TaWMo2S8 (space group Pmm2), neutral Ta-on-Mo antisite defect (Ta_Mo) (site 1 of 2), 24-atom cell, from the pure elements / PET-OMat-S (machine-learned potential) (remark: doubtful: it includes the strain energy of another functional's geometry) / formation energy: -0.50 eV
Ga2AlPSb2 (space group P3m1), neutral Sb vacancy (next to 3 Al and 1 Ga), 24-atom cell, from the pure elements / PBEsol+D3 (remark: doubtful: it includes the strain energy of another functional's geometry) / formation energy: 2.95 eV
RhTe2 (space group Pa-3), neutral Te-site vacancy (V_Te), 24-atom cell, Te-rich / DFT (r2SCAN) / formation energy: 1.75 eV
BaIn4Si3 (space group P4/mmm), neutral Si-site vacancy (V_Si) (5-fold site), 32-atom cell, from the pure elements / DFT-PBE / formation energy: -0.14 eV
ordered InSb0.25P0.75 (space group P-43m), neutral P-on-Sb antisite defect (P_Sb), 32-atom cell, from the pure elements / r²SCAN+rVV10 (remark: doubtful: it includes the strain energy of another functional's geometry) / formation energy: -0.53 eV
ordered W0.5Mo0.5STe (space group P-6m2), neutral W-on-Te antisite defect (W_Te), 24-atom cell, from the pure elements / MACE-MPA-0 (machine-learned potential) (remark: doubtful: it includes the strain energy of another functional's geometry) / formation energy: 3.88 eV
WMo2S6, neutral Mo-on-W antisite defect (Mo_W) in a sheet, 36-atom cell, from the pure elements / rev-vdW-DF2 (remark: doubtful: it includes the strain energy of another functional's geometry) / formation energy: -0.07 eV
Ruddlesden–Popper Ba3Zr2O7, neutral O-site vacancy (V_O) (site 1 of 3), 24-atom cell, from the pure elements / SevenNet-l3i5 (machine-learned potential) / formation energy: 6.45 eV